{"compound": "clinopyroxene MgGeO3", "space_group": "C2/c", "system": "Sn substituting for Ge, 1 in 8", "method": "PBEsol+D3", "remark": "doubtful: it includes the strain energy of another functional's geometry", "substitution energy [eV]": 1.11}
{"compound": "IrSb", "space_group": "P6_3/mmc, No. 194", "system": "Cu substituting for Ir (Cu_Ir), 1 of 24 replaced", "method": "optB86b-vdW", "remark": "doubtful: it includes the strain energy of another functional's geometry", "substitution energy [eV]": 0.12}
{"compound": "Al2Ta3C", "space_group": "P4_132, No. 213", "system": "In substituting for Al (In_Al), 1 of 8 replaced", "method": "MACE-MPA-0 (machine-learned potential)", "substitution energy [eV]": 1.05}
{"compound": "Al4CoMn3", "space_group": "P4/mmm, No. 123", "system": "Ge substituting for Al (Ge_Al) (12-fold site), 1 of 16 replaced", "method": "r2SCAN+rVV10", "substitution energy [eV]": 0.50}
{"compound": "Bi3CuLa5", "space_group": "P6_3/mcm, No. 193", "system": "Pd substituting for Cu (Pd_Cu), 1 of 4 replaced", "method": "r²SCAN", "substitution energy [eV]": -1.45}
{"compound": "MoLiS2", "space_group": "P-1, No. 2", "system": "N substituting for S (N_S) (site 3 of 4), 1 of 24 replaced", "method": "BEEF-vdW", "remark": "doubtful: it includes the strain energy of another functional's geometry", "substitution energy [eV]": 2.08}
{"compound": "Ga4MnTi", "space_group": "P4/mmm, No. 123", "system": "Nb substituting for Ti (Nb_Ti), 1 of 4 replaced", "method": "SevenNet-l3i5 (machine-learned potential)", "substitution energy [eV]": 0.60}
{"compound": "InYO3", "space_group": "P6_3cm, No. 185", "system": "Sb substituting for In (Sb_In), 1 of 6 replaced", "method": "HSE", "remark": "doubtful: it includes the strain energy of another functional's geometry", "substitution energy [eV]": 2.11}
{"compound": "Al4CuPd2", "space_group": "P4/mmm, No. 123", "system": "Sn substituting for Al (Sn_Al), 1 of 16 replaced", "method": "r²SCAN", "substitution energy [eV]": 1.05}
{"compound": "Ga3Fe", "space_group": "P4_2/mnm, No. 136", "system": "Mn substituting for Fe (Mn_Fe), 1 of 8 replaced", "method": "optPBE-vdW", "remark": "doubtful: it includes the strain energy of another functional's geometry", "substitution energy [eV]": 0.47}
{"compound": "Cd7Se6Te", "space_group": "R3m, No. 160", "system": "Bi substituting for Cd (Bi_Cd) (site 5 of 7), 1 of 21 replaced", "method": "PET-OMat-S (machine-learned potential)", "substitution energy [eV]": 1.50}
{"compound": "beta-Al2TiO5", "space_group": "Cmcm", "system": "Ru substituting for Al, 1 in 12", "method": "r²SCAN", "remark": "doubtful: the cell isn't fully relaxed", "substitution energy [eV]": 6.86}
{"compound": "Sc2YN3", "space_group": "Cmcm, No. 63", "system": "C substituting for N (C_N) (next to 4 Sc and 1 Y), 1 of 18 replaced", "method": "r²SCAN", "substitution energy [eV]": 4.40}
{"compound": "InPt7", "space_group": "Fm-3m, No. 225", "system": "Hg substituting for In (Hg_In), 1 of 4 replaced", "method": "r2SCAN+SOC", "remark": "doubtful", "substitution energy [eV]": 1.45}
{"compound": "Mo3VGe5Si3", "space_group": "Pm, No. 6", "system": "Sn substituting for Ge (Sn_Ge) (site 1 of 5), 1 of 10 replaced", "method": "r²SCAN", "substitution energy [eV]": 0.73}
{"compound": "Pd3Se2", "space_group": "Cmcm", "system": "Cl substituting for Se (8-fold site), 1 in 12", "method": "r²SCAN", "substitution energy [eV]": 0.19}